Computed values

DFT-PBEsol predicts that the band of the umbrella of GeH3 bonded to Si (2 modes per cell) at the reacting site after the step Ge2H6(g) → GeH3* + GeH3* (at the two atoms of one dimer (bare Si and bare Si)) on Si(001)-(2×1):H surface (termination intact outside the sites involved) (cell area 2.4 nm²) (remark: not checked against measurements; the product may have lower forms; rough, from few k-points) has an integrated IR absorption intensity per cell, summed over both in-plane polarisations of 240 km/mol.

rev-vdW-DF2 gives the band of the C-C stretch of CH2 bonded to C and Si (mixed with the C-C stretch of CH3 bonded to C; skeletal bend at Si bonded to C and three O; the higher in wavenumber of 2 such; one mode per cell) at the reacting site after the step O-H* + Si(nPr)(OMe)3 → O-Si(nPr)(OMe)2* + MeOH on hydroxylated α-cristobalite SiO2(101) (single silanols, 4.9 OH/nm²) (cell area 1.6 nm²) (remark: not checked against measurements; the product may have lower forms) an IIR per cell (E ⊥ surface) of 0.4 km/mol.